Calculated properties

formula  space group  case  method  result  expt.
Ge2 P1 Ti3 Zr3  P6̄2m, hexagonal  -  r2SCAN  lattice parameter a 6.976 Å; lattice constant c 3.743 Å; volumetric mass density 6.249 g/cm³; mean nearest-neighbour distance 2.648 Å  -
ordered Cd₀.₄Zn₀.₆O  I4̄m2, tetragonal  -  r2SCAN  lattice parameter a 3.334 Å; lattice constant c 24.14 Å; volumetric mass density 6.199 g/cm³; mean nearest-neighbour distance 2.022 Å  -
ordered Ga₀.₅Al₀.₅P₀.₅Sb₀.₅  P4̄m2, tetragonal  at 3 GPa  r2SCAN  lattice parameter a 4.048 Å; lattice constant c 11.48 Å; volumetric mass density 4.401 g/cm³; mean nearest-neighbour distance 2.436 Å; shortest Sb–neighbor distance in the first coordination shell 2.570 Å; longest center-to-vertex distance in the Sb coordination polyhedron 2.586 Å  -
Ni1 Si1 Sr1  P4/nmm, tetragonal  -  r2SCAN  lattice parameter a 3.984 Å; lattice constant c 8.896 Å; volumetric mass density 4.102 g/cm³; mean nearest-neighbour distance 2.588 Å; shortest Sr–neighbor distance in the first coordination shell 3.209 Å; longest center-to-vertex distance in the Sr coordination polyhedron 3.307 Å  -
ordered Mg₀.₅Cd₀.₂₅Zn₀.₂₅Te  P4̄m2, tetragonal  -  r2SCAN  lattice parameter a 4.517 Å; lattice constant c 12.86 Å; volumetric mass density 4.662 g/cm³; mean nearest-neighbour distance 2.754 Å  -
Mg6 Se1 Te5  R3, rhombohedral  -  HSE06  lattice parameter a 7.823 Å; lattice constant c 22.01 Å; volumetric mass density 3.684 g/cm³; mean nearest-neighbour distance 2.709 Å; shortest Te–neighbor distance in the first coordination shell 2.773 Å; longest center-to-vertex distance in the Te coordination polyhedron 2.812 Å  -
yttrium orthovanadate  I4₁/amd, tetragonal  -  r2SCAN  lattice parameter a 7.130 Å; lattice constant c 6.296 Å; volumetric mass density 4.230 g/cm³; mean nearest-neighbour distance 1.809 Å; shortest V–neighbor distance in the first coordination shell 1.711 Å; longest center-to-vertex distance in the V coordination polyhedron 1.711 Å  a = 7.144 Å (tetragonal), density = 4.23 g/cm³ (single crystal, 300 K)
ordered HgSe₀.₄Te₀.₆  R3m, rhombohedral  -0.75% uniaxial strain along [1-100]  r2SCAN  lattice parameter a 4.522 Å; lattice constant c 55.60 Å; volumetric mass density 7.766 g/cm³; mean nearest-neighbour distance 2.753 Å; shortest Se–neighbor distance in the first coordination shell 2.669 Å; longest center-to-vertex distance in the Se coordination polyhedron 2.737 Å  -
Si5 Sn1  Imm2, orthorhombic  -  PBEsol  lattice parameter a 3.960 Å; lattice parameter b 11.88 Å; lattice constant c 5.620 Å; volumetric mass density 3.255 g/cm³; mean nearest-neighbour distance 2.382 Å; shortest Sn–neighbor distance in the first coordination shell 2.547 Å  -
4H-zinc sulfide  P6₃mc, hexagonal  -  PBEsol  lattice parameter a 3.787 Å; lattice constant c 12.40 Å; volumetric mass density 4.204 g/cm³; mean nearest-neighbour distance 2.320 Å; shortest S–neighbor distance in the first coordination shell 2.319 Å; longest center-to-vertex distance in the S coordination polyhedron 2.325 Å  a = 3.82, c = 12.48 Å (4H); ZnS (wurtzite, P63mc): density = 4.1 g/cm³ (synthetic)
ordered BaFeRhSb₀.₅As₁.₅  C2, monoclinic  -  r2SCAN  lattice parameter a 5.753 Å; lattice parameter b 13.03 Å; lattice constant c 5.756 Å; volumetric mass density 7.224 g/cm³; mean nearest-neighbour distance 2.599 Å; conventional unit-cell parameter β 90.43 degrees  -
Cd3Zn4S6Se  R3m  -  r2SCAN  lattice parameter a 3.973 Å; lattice constant c 68.89 Å; volumetric mass density 4.602 g/cm³; mean nearest-neighbour distance 2.391 Å  -